crystal; space group; system; functional; remark; isotropic ²⁵Mg hyperfine coupling a [MHz]; axial ²⁵Mg hyperfine coupling b (A∥ = a + 2b) [MHz]
MgO; Fm-3m; nitrogen–boron defect pair (N(O)–B(Mg)), charge +1, spin 1/2, about Cs symmetry, nucleus: Mg with 5 O at 2.04 to 2.13 Å and 1 N at 2.25 Å, 2.25 Å from the atom with the most spin, mean of 2 alike; DD-PBE0 on HSE06 geometries; "this charge is never the stable one; the isotropic part lacks core polarization"; 1.38; -0.70